Relaxed structures from a DFT study of interstitial O near the interface of amorphous ZrO2 on amorphous Al2O3

They can include metastable forms and reference structures, such as a clean host or a free molecule. Learned potentials proposed many of the starting structures, and made any amorphous part.

A periodic cell (Al52O159Zr40), relaxed in r2SCAN:
251
Lattice="11 0 0 0 11 0 0 0 23.5601" pbc="T T T"
Al 3.283 7.121 0.042
O 0.713 4.492 0.111
Zr 0.03 6.539 0.15
Zr 4.628 2.271 0.416
Zr 1.116 9.454 0.364
O 2.328 0.139 0.54
O 9.617 3.082 0.489
O 3.728 5.396 0.516
O 7.095 7.229 0.527
Zr 8.127 1.8 0.794
Zr 4.474 9.971 0.971
O 10.11 8.273 1.066
Zr 8.057 8.885 1.064
O 1.689 7.543 1.221
O 4.388 7.763 1.365
O 8.582 10.939 1.425
O 0.872 1.918 1.64
O 7.452 4.962 1.571
O 6.304 9.795 1.703
Zr 5.349 5.781 1.856
O 4.327 1.097 1.981
O 5.012 3.691 1.985
Zr 0.019 3.781 2.143
O 10.242 5.806 2.073
O 0.818 9.791 2.383
O 6.952 1.654 2.559
Zr 2.134 0.602 2.737
O 3.379 9.88 2.662
O 1.626 4.294 3.071
Zr 10.678 8.029 3.075
O 8.461 8.929 3.127
Zr 2.983 7.935 3.182
O 3.94 6.152 3.338
Zr 7.366 10.799 3.345
Zr 8.316 5.296 3.362
O 6.642 6.645 3.413
O 9.484 3.527 3.527
Zr 5.174 2.426 3.602
O 1.298 7.016 3.833
O 3.313 1.617 4.116
O 6.972 3.942 4.249
O 8.979 0.64 4.313
O 9.391 6.897 4.318
O 1.009 0.786 4.451
O 6.103 9.629 4.465
Zr 2.628 5.059 4.599
O 4.402 3.966 4.681
Zr 7.429 7.909 4.867
O 10.927 8.968 4.923
O 6.434 1.495 5.145
Zr 8.341 2.492 5.05
O 3.433 8.438 5.081
Zr 10.523 10.868 5.523
O 1.833 3.44 5.647
O 8.577 9.661 5.67
O 7.5 6.011 5.814
Zr 2.361 1.462 5.992
Zr 5.796 4.805 6.002
Zr 10.754 7.13 6.133
Zr 4.719 9.484 6.138
O 10.11 5.086 6.213
O 1.519 5.953 6.162
O 4.154 0.471 6.287
O 10.062 2.001 6.275
O 4.11 5.961 6.434
O 8.919 8.444 6.451
O 6.408 8.405 6.637
O 7.652 3.399 6.753
O 1.325 10.892 6.784
O 4.807 3.292 7.196
Zr 0.688 4.145 7.176
Zr 5.748 1.48 7.404
O 1.058 8.13 7.425
O 7.779 0.833 7.609
Zr 8.461 5.158 7.629
O 9.939 10.531 7.593
Zr 2.809 6.924 7.684
Zr 7.718 9.757 7.669
O 1.537 2.354 7.912
O 9.659 6.909 7.935
O 6.388 5.297 8.004
O 3.713 8.781 7.955
O 5.77 10.425 7.965
Zr 9.568 1.625 8.253
O 9.984 3.748 8.46
O 1.531 5.439 8.54
Zr 0.727 9.873 8.473
O 3.93 1.029 8.885
Zr 5.058 4.226 9.055
O 6.147 2.426 9.225
O 4.07 6.074 9.43
O 0.018 0.772 9.543
O 8.359 9.218 9.478
Zr 4.281 10.076 9.549
O 8.464 5.501 9.701
Zr 2.214 1.791 9.786
O 3.184 3.656 9.811
O 2.168 10.424 9.85
Zr 9.48 7.362 9.984
O 8.909 2.143 10.134
O 0.023 8.726 10.061
O 5.77 8.51 10.155
O 2.255 7.42 10.276
Zr 2.088 5.34 10.495
O 0.792 3.708 10.662
Zr 9.563 4.02 10.662
O 5.831 10.962 10.691
Zr 5.611 1.897 11.124
O 5.58 4.053 11.093
O 10.649 6.047 11.13
Zr 4.474 7.275 11.081
Zr 7.266 9.601 11.216
Zr 10.182 0.832 11.48
O 3.694 1.592 11.457
O 3.667 9.118 11.468
Zr 1.553 8.952 11.579
O 8.445 7.862 11.655
O 1.276 1.431 11.782
O 8.214 0.314 11.956
O 8.238 4.438 12.21
O 3.234 5.926 12.201
O 6.164 6.566 12.22
O 10.16 2.705 12.301
Al 6.516 4.834 12.301
O 10.938 10.096 12.317
Al 0.871 3.164 12.384
Al 2.733 1.217 12.921
Al 10.77 6.276 12.913
O 6.472 2.104 12.95
O 1.128 7.455 13.037
O 0.673 4.774 13.229
Al 7.535 7.351 13.151
O 6.909 9.102 13.183
O 2.107 10.463 13.409
Al 8.108 1.332 13.536
O 2.223 2.899 13.551
O 9.101 6.318 13.718
O 4.247 0.635 13.825
Al 2.745 6.59 13.809
O 9.805 0.726 13.883
O 6.604 4.623 14.067
O 3.553 8.186 14.148
Al 0.318 10.668 14.072
Al 8.392 4.542 14.159
Al 5.616 1.529 14.415
Al 3.575 10.009 14.431
O 8.631 2.81 14.491
O 7.019 0.463 14.739
O 4.372 5.862 14.669
Al 1.522 4.075 14.846
O 6.765 7.311 14.92
Al 6.841 9.696 14.856
O 0.852 1.192 15.079
Al 10.215 2.112 15.103
Al 4.902 7.529 15.192
Al 5.384 4.612 15.319
O 1.943 5.821 15.251
O 10.814 9.627 15.404
O 10.826 3.818 15.497
O 5.174 9.489 15.461
O 5.206 2.813 15.574
O 8.224 9.166 15.822
O 8.419 5.2 15.976
O 3.053 10.786 15.952
Al 8.199 7.295 16.086
Al 2.182 1.325 16.225
O 2.386 3.182 16.171
O 9.973 7.066 16.39
O 9.644 1.207 16.517
Al 9.319 10.407 16.539
Al 10.235 5.175 16.61
Al 0.048 8.439 16.687
O 4.306 7.349 16.857
Al 2.258 6.239 16.989
O 5.841 4.882 17.068
Al 4.339 10.291 17.169
Al 5.49 2.4 17.339
O 1.619 7.905 17.331
O 5.278 0.728 17.454
O 7.235 2.837 17.542
Al 7.63 4.646 17.507
O 0.711 5.486 17.534
Al 8.5 1.643 17.75
O 7.347 7.155 17.672
O 10.332 9.674 17.818
O 8.009 10.964 17.8
O 2.466 1.532 17.933
Al 2.515 3.374 17.961
Al 5.604 7.618 17.998
O 9.569 4.356 18.107
O 3.18 5.165 18.078
O 5.53 9.339 18.202
O 2.965 10.058 18.381
O 4.386 3.152 18.592
Al 4.89 4.973 18.637
Al 2.125 8.643 18.863
Al 6.884 10.223 18.892
O 1.143 3.527 19.13
Al 0.133 5.033 19.21
O 7.599 5.107 19.248
O 9.119 2.044 19.322
Al 2.668 0.489 19.436
O 5.304 6.578 19.36
Al 10.678 10.358 19.416
Al 7.996 6.947 19.451
O 0.839 0.613 19.731
O 9.726 6.843 19.65
O 7.649 8.832 19.7
Al 8.798 3.827 19.768
O 0.677 8.972 19.837
O 1.115 6.23 20.146
O 3.049 7.904 20.139
O 6.684 0.412 20.266
Al 0.973 2.285 20.376
O 5.33 4.426 20.444
O 2.725 1.978 20.47
Al 3.956 3.195 20.56
Al 10.997 7.537 20.594
O 9.432 10.77 20.566
Al 8.244 1.266 20.71
O 10.239 4.233 20.727
O 3.744 10.621 20.739
O 7.819 3.033 21.049
Al 2.684 6.296 20.974
Al 5.702 6.074 21.169
O 7.256 6.945 21.181
O 2.965 4.514 21.313
Al 5.259 0.289 21.433
Al 7.232 8.684 21.409
Al 3.955 8.867 21.357
O 5.051 2.217 21.573
O 5.647 9.357 21.717
Al 6.355 3.462 21.824
O 4.309 6.945 21.92
O 0.419 2.39 22.078
O 0.039 8.057 22.297
Al 9.506 10.612 22.316
O 8.435 0.991 22.482
Al 10.328 3.843 22.53
O 6.351 5.067 22.592
O 1.935 6.338 22.624
O 8.389 9.273 22.599
O 9.396 5.495 22.922
O 3.092 8.919 23.004
Al 2.471 4.536 23.082
O 0.038 10.947 23.072
O 5.104 0.375 23.212
O 2.746 2.767 23.408
Al 1.261 1.518 23.464
O 6.573 2.709 23.484
Al 7.732 5.694 23.5

A periodic cell (Al52O159Zr40, charge +2), relaxed in r2SCAN:
251
Lattice="11 0 0 0 11 0 0 0 23.5601" pbc="T T T"
O 0.698 4.514 0.095
Zr 0.003 6.539 0.175
Zr 1.125 9.478 0.262
Zr 4.604 2.24 0.415
O 2.325 0.147 0.5
O 9.594 3.086 0.504
O 3.831 5.375 0.501
O 6.913 7.178 0.521
Zr 8.095 1.788 0.777
O 9.824 8.128 1.002
Zr 7.895 8.862 1.017
Zr 4.4 10.006 1.042
O 1.339 7.666 1.417
O 4.285 7.753 1.449
O 8.497 10.904 1.375
O 0.832 1.912 1.617
O 7.442 4.949 1.568
O 6.204 9.78 1.787
Zr 5.404 5.748 1.882
O 4.306 1.029 1.985
O 4.992 3.629 2.029
Zr 10.976 3.767 2.126
O 10.186 5.724 2.075
O 0.569 9.983 2.215
O 6.955 1.615 2.568
Zr 2.006 0.591 2.743
O 3.187 9.819 2.718
Zr 10.644 8.217 2.885
O 1.666 4.273 2.956
O 8.452 8.97 3.094
Zr 8.356 5.341 3.349
Zr 2.993 7.877 3.29
O 3.96 6.096 3.381
O 6.68 6.681 3.362
Zr 7.412 10.775 3.373
Zr 5.194 2.314 3.58
O 9.536 3.574 3.615
O 1.202 7.097 3.885
O 3.291 1.553 4.111
O 6.992 3.916 4.19
O 9.027 0.67 4.266
O 9.448 6.99 4.295
O 0.975 0.729 4.485
Zr 2.726 4.823 4.5
O 6.075 9.613 4.479
O 4.45 3.813 4.723
O 10.982 9.064 4.795
Zr 7.491 7.941 4.864
Zr 8.374 2.49 5.037
O 6.49 1.479 5.188
O 3.448 8.29 5.261
O 1.736 3.343 5.601
Zr 10.405 10.808 5.558
O 7.605 5.986 5.676
Zr 0.105 7.145 5.703
O 8.579 9.514 5.758
Zr 5.919 4.717 5.925
Zr 2.373 1.409 5.96
O 1.697 5.855 5.979
Zr 4.83 9.491 6.156
O 10.076 1.959 6.299
O 4.205 0.462 6.37
O 10.242 5.406 6.446
O 4.253 5.869 6.384
O 6.463 8.297 6.635
O 7.746 3.509 6.709
O 1.415 10.821 6.789
O 4.963 3.261 7.187
Zr 0.742 4.137 7.181
O 1.019 8.046 7.29
Zr 2.957 6.948 7.39
Zr 5.873 1.424 7.452
Zr 8.483 5.311 7.572
O 10.068 10.392 7.623
O 7.883 0.745 7.668
Zr 7.91 9.516 7.667
O 1.624 2.339 7.928
O 6.421 5.406 7.918
O 8.887 7.489 7.922
O 3.662 8.821 7.957
O 5.887 10.332 7.961
Zr 9.641 1.557 8.268
O 10.036 3.74 8.427
O 1.699 5.493 8.381
Zr 0.966 9.81 8.396
Zr 5.17 4.28 8.967
O 4.196 1.089 9.057
O 6.31 2.535 9.224
O 3.995 6.255 9.404
Zr 4.391 10.062 9.532
O 0.097 0.716 9.567
O 3.304 3.687 9.644
O 8.462 5.54 9.646
O 8.596 9.465 9.673
Zr 2.251 1.771 9.82
O 2.302 10.56 9.828
Zr 9.297 7.421 9.947
O 1.57 7.967 9.972
O 9.008 2.154 10.136
O 0.216 8.536 10.149
O 5.936 8.526 10.119
O 0.017 5.916 10.191
Zr 2.217 5.266 10.31
Zr 9.591 4.047 10.611
O 1.027 3.631 10.66
O 5.761 10.948 10.891
Zr 5.546 1.936 11.019
O 5.533 4.172 11.048
Zr 4.752 7.222 11.063
O 3.668 8.92 11.285
Zr 7.348 9.727 11.275
O 10.243 6.087 11.428
Zr 10.216 0.911 11.484
O 3.64 1.787 11.505
O 8.38 7.902 11.662
Zr 1.606 9.051 11.822
O 1.274 1.417 11.874
O 8.24 0.428 11.98
O 3.113 6.182 12.002
O 8.236 4.412 12.193
O 10.23 2.824 12.256
Al 6.533 4.751 12.322
O 6.237 6.522 12.269
O 10.948 10.117 12.334
Al 0.944 3.215 12.403
O 6.426 2.184 12.877
Al 2.746 1.288 12.973
Al 10.796 6.314 13.149
O 1.098 7.522 13.095
O 0.759 4.847 13.229
Al 7.544 7.387 13.19
O 6.933 9.137 13.216
O 2.136 10.467 13.43
Al 8.098 1.417 13.522
O 2.26 2.959 13.597
O 4.245 0.66 13.815
O 9.833 0.815 13.846
O 9.094 6.344 13.759
Al 2.778 6.608 13.773
O 6.599 4.614 14.089
O 3.564 8.227 14.092
Al 0.299 10.738 14.103
Al 8.381 4.572 14.182
Al 5.602 1.603 14.357
O 8.64 2.853 14.485
O 4.366 5.875 14.546
Al 3.618 10.046 14.474
O 7.003 0.541 14.704
Al 1.546 4.122 14.883
O 6.758 7.3 14.919
Al 6.837 9.779 14.865
O 0.87 1.232 15.079
Al 10.222 2.164 15.106
Al 4.91 7.552 15.152
Al 5.351 4.631 15.311
O 1.96 5.88 15.25
O 5.175 9.511 15.446
O 10.802 9.666 15.402
O 10.829 3.879 15.479
O 5.17 2.826 15.568
O 8.206 9.2 15.817
O 8.416 5.225 15.982
O 3.063 10.832 15.97
Al 8.189 7.323 16.085
O 2.377 3.219 16.201
Al 2.177 1.364 16.253
O 9.973 7.104 16.364
O 9.636 1.238 16.498
Al 10.222 5.208 16.635
Al 9.299 10.437 16.555
Al 0.041 8.479 16.697
O 4.293 7.327 16.8
O 5.807 4.912 17.049
Al 2.255 6.286 17.005
Al 4.306 10.332 17.221
Al 5.473 2.41 17.341
O 1.615 7.952 17.344
O 5.294 0.732 17.52
O 7.215 2.87 17.525
Al 7.598 4.682 17.504
O 0.695 5.545 17.554
Al 8.488 1.681 17.733
O 7.334 7.154 17.655
O 7.985 0.003 17.773
O 10.318 9.705 17.822
O 2.441 1.558 17.955
Al 2.5 3.406 17.991
Al 5.583 7.609 17.964
O 9.551 4.382 18.111
O 3.152 5.199 18.098
O 5.49 9.329 18.181
O 2.935 10.091 18.413
O 4.359 3.168 18.575
Al 4.86 4.978 18.633
Al 6.83 10.268 18.847
Al 2.094 8.676 18.893
O 1.115 3.57 19.137
Al 0.101 5.076 19.234
O 7.574 5.128 19.249
O 9.109 2.052 19.309
O 5.284 6.587 19.335
Al 7.994 6.976 19.427
Al 10.644 10.386 19.428
Al 2.623 0.526 19.466
O 9.725 6.856 19.639
O 7.635 8.868 19.632
O 0.798 0.646 19.742
Al 8.768 3.834 19.762
O 0.642 8.997 19.855
O 1.073 6.235 20.242
O 3.008 7.92 20.17
O 6.649 0.43 20.251
Al 0.918 2.326 20.378
O 5.287 4.427 20.429
O 2.677 2.022 20.485
Al 3.913 3.224 20.594
Al 10.966 7.567 20.62
O 9.39 10.77 20.573
Al 8.219 1.268 20.689
O 10.204 4.233 20.73
O 3.689 10.656 20.77
O 7.778 3.022 21.02
Al 2.656 6.319 21.023
Al 5.735 6.071 21.116
O 7.256 6.988 21.143
Al 7.207 8.727 21.332
Al 3.938 8.907 21.342
Al 5.236 0.296 21.435
O 2.935 4.548 21.362
O 5.005 2.224 21.601
O 5.626 9.383 21.648
Al 6.332 3.452 21.818
O 4.355 6.953 21.89
O 0.389 2.41 22.087
O 0.061 8.093 22.326
Al 9.454 10.614 22.328
O 8.402 1.01 22.471
Al 10.301 3.858 22.532
O 6.384 5.063 22.528
O 8.312 9.285 22.584
O 2 6.41 22.75
O 9.37 5.506 22.923
O 3.131 8.897 23.034
O 0.015 10.954 23.03
Al 2.476 4.556 23.132
O 5.093 0.342 23.226
Al 1.245 1.533 23.445
O 2.729 2.782 23.437
O 6.538 2.717 23.494
Al 7.706 5.697 23.492
Al 3.503 7.096 23.517

A periodic cell (Al52O159Zr40, charge +2), relaxed in r2SCAN:
251
Lattice="11 0 0 0 11 0 0 0 23.5601" pbc="T T T"
O 0.697 4.508 0.098
Zr 0.007 6.536 0.176
Zr 1.126 9.473 0.261
Zr 4.604 2.234 0.416
O 2.326 0.144 0.485
O 9.588 3.089 0.512
O 3.833 5.369 0.499
O 6.92 7.179 0.504
Zr 8.095 1.784 0.777
O 9.842 8.135 0.994
Zr 7.902 8.857 1.012
Zr 4.412 9.998 1.038
O 1.354 7.656 1.419
O 4.298 7.745 1.443
O 8.509 10.903 1.364
O 0.831 1.914 1.603
O 7.447 4.952 1.563
O 6.217 9.778 1.774
Zr 5.411 5.74 1.874
O 4.3 1.022 1.978
O 4.994 3.623 2.025
Zr 10.986 3.763 2.129
O 10.197 5.735 2.074
O 0.579 9.975 2.208
O 6.944 1.603 2.555
Zr 2.014 0.589 2.721
O 3.192 9.812 2.702
O 1.68 4.274 2.945
Zr 10.658 8.199 2.88
O 8.467 8.965 3.074
Zr 8.367 5.353 3.344
O 6.688 6.701 3.34
Zr 3.01 7.873 3.277
O 3.979 6.091 3.379
Zr 7.442 10.778 3.373
Zr 5.197 2.306 3.578
O 9.546 3.598 3.619
O 1.226 7.08 3.892
O 3.309 1.525 4.109
O 9.05 0.72 4.214
O 6.993 3.924 4.17
O 9.47 7.001 4.293
O 0.957 0.77 4.426
O 6.066 9.637 4.445
Zr 2.731 4.828 4.498
O 4.447 3.803 4.723
Zr 7.501 7.955 4.832
O 10.995 9.061 4.783
Zr 8.384 2.507 5.029
O 6.495 1.497 5.188
O 3.466 8.308 5.237
Zr 10.418 10.823 5.514
O 1.725 3.355 5.587
O 7.63 5.996 5.626
Zr 0.144 7.162 5.707
O 8.558 9.588 5.674
Zr 2.354 1.41 5.934
Zr 5.931 4.74 5.893
O 1.718 5.848 6
Zr 4.834 9.52 6.122
O 10.088 1.977 6.271
O 4.189 0.487 6.418
O 4.266 5.88 6.358
O 10.272 5.424 6.454
O 6.471 8.325 6.59
O 7.777 3.559 6.691
O 1.352 10.832 6.7
O 5.04 3.311 7.184
Zr 0.765 4.152 7.19
O 1.101 8.061 7.267
Zr 2.986 6.955 7.388
Zr 5.905 1.472 7.458
Zr 8.503 5.358 7.529
O 7.89 0.791 7.619
Zr 7.913 9.561 7.601
O 10.047 10.416 7.588
O 1.66 2.338 7.89
O 6.451 5.494 7.87
O 8.853 7.534 7.854
O 3.731 8.797 7.935
O 5.914 10.35 7.94
Zr 9.677 1.536 8.231
O 10.077 3.714 8.449
O 1.686 5.538 8.424
Zr 0.983 9.84 8.386
Zr 5.259 4.348 8.959
O 4.389 1.179 9.097
O 6.423 2.648 9.239
O 4.018 6.272 9.436
O 0.133 0.699 9.548
O 3.404 3.697 9.493
Zr 4.432 10.091 9.476
O 8.518 5.575 9.618
O 8.45 9.499 9.64
O 2.434 10.697 9.558
Zr 2.34 1.803 9.762
O 10.921 8.644 9.811
Zr 9.173 7.513 9.92
O 8.977 2.042 10.096
O 1.289 8.251 10.116
O 5.878 8.536 10.161
Zr 2.272 5.196 10.299
Zr 9.422 3.946 10.586
O 0.065 5.451 10.648
O 1.303 3.467 10.668
Zr 5.541 1.963 10.96
O 5.714 10.954 10.956
O 5.48 4.2 11.079
Zr 4.695 7.255 11.095
O 3.549 8.939 11.214
Zr 7.297 9.752 11.307
Zr 10.274 0.826 11.443
O 10.429 6.53 11.386
O 3.638 1.831 11.505
O 8.326 7.928 11.685
O 8.282 0.389 11.987
O 1.252 1.339 11.952
O 2.982 6.28 12.018
O 10.232 2.795 12.123
Zr 1.684 8.888 12.14
O 8.2 4.451 12.172
Al 6.486 4.769 12.347
O 6.187 6.534 12.292
O 0.011 9.996 12.336
Al 0.929 3.195 12.387
O 6.449 2.176 12.841
Al 2.754 1.305 12.972
Al 10.718 6.291 13.162
Al 7.499 7.396 13.206
O 6.868 9.139 13.241
O 0.632 4.789 13.262
O 1.056 7.446 13.413
Al 8.121 1.411 13.491
O 2.138 10.466 13.518
O 2.239 2.963 13.607
O 4.248 0.669 13.817
O 9.87 0.821 13.816
O 9.02 6.34 13.786
Al 2.739 6.564 13.851
O 3.537 8.24 14.047
O 6.574 4.593 14.104
Al 0.307 10.747 14.126
Al 8.351 4.581 14.212
Al 5.618 1.621 14.326
O 8.673 2.862 14.427
O 4.356 5.88 14.531
Al 3.64 10.073 14.514
O 7.016 0.556 14.695
Al 1.512 4.072 14.913
O 6.733 7.279 14.932
Al 6.826 9.8 14.877
O 0.859 1.225 15.129
Al 10.219 2.151 15.122
Al 4.903 7.558 15.141
Al 5.322 4.627 15.326
O 1.981 5.787 15.309
O 5.166 9.502 15.445
O 10.78 9.669 15.411
O 5.164 2.815 15.565
O 10.818 3.841 15.55
O 8.189 9.188 15.813
O 8.399 5.201 15.997
O 3.078 10.84 16.005
Al 8.176 7.308 16.081
O 2.379 3.191 16.227
Al 2.172 1.354 16.289
O 9.959 7.087 16.363
O 9.588 1.221 16.481
Al 9.284 10.419 16.56
Al 10.205 5.191 16.662
Al 0.029 8.464 16.692
O 4.288 7.32 16.786
Al 2.225 6.253 17.04
O 5.784 4.903 17.058
Al 5.457 2.399 17.343
O 1.606 7.937 17.339
Al 4.292 10.332 17.267
O 5.297 0.72 17.549
O 7.199 2.86 17.525
Al 7.577 4.673 17.518
O 0.665 5.544 17.589
Al 8.462 1.663 17.736
O 7.327 7.136 17.654
O 10.307 9.689 17.824
O 7.971 10.981 17.777
O 2.435 1.541 17.99
Al 2.491 3.387 18.017
Al 5.574 7.592 17.958
O 9.525 4.372 18.128
O 3.135 5.188 18.133
O 5.478 9.311 18.188
O 2.915 10.078 18.433
O 4.349 3.156 18.581
Al 4.847 4.965 18.651
Al 2.077 8.658 18.896
Al 6.819 10.252 18.856
O 1.095 3.557 19.146
O 9.097 2.035 19.305
Al 0.078 5.066 19.261
O 7.55 5.116 19.261
O 5.276 6.579 19.335
Al 7.982 6.964 19.432
Al 10.631 10.371 19.432
Al 2.607 0.51 19.496
O 9.714 6.835 19.647
O 7.628 8.852 19.633
O 0.783 0.631 19.759
Al 8.75 3.819 19.766
O 0.626 8.98 19.853
O 2.997 7.907 20.171
O 6.642 0.414 20.256
O 1.059 6.221 20.26
Al 0.9 2.314 20.386
O 5.269 4.42 20.438
O 2.66 2.011 20.505
Al 3.897 3.213 20.611
Al 10.953 7.555 20.628
O 9.377 10.756 20.573
Al 8.209 1.254 20.69
O 10.184 4.217 20.738
O 3.683 10.645 20.78
O 7.755 3.003 21.008
Al 2.647 6.308 21.029
Al 5.729 6.062 21.12
O 7.251 6.978 21.147
Al 7.204 8.717 21.336
Al 3.934 8.892 21.344
Al 5.232 0.285 21.44
O 2.922 4.54 21.367
O 4.997 2.213 21.602
O 5.62 9.371 21.647
Al 6.322 3.442 21.821
O 4.349 6.945 21.889
O 0.378 2.406 22.093
O 0.063 8.087 22.326
Al 9.453 10.611 22.33
O 8.407 1.01 22.468
Al 10.297 3.853 22.542
O 6.384 5.054 22.527
O 8.313 9.28 22.578
O 1.999 6.404 22.756
O 9.374 5.505 22.921
O 3.131 8.888 23.035
O 0.018 10.947 23.02
Al 2.474 4.55 23.139
O 5.103 0.336 23.226
Al 1.246 1.527 23.437
O 2.731 2.777 23.434
O 6.537 2.712 23.491
Al 7.708 5.694 23.485
Al 3.501 7.09 23.52
